When Li2CaTiO4 (I-42m) is calculated with HSE06, the computed band gap is 6.4 eV.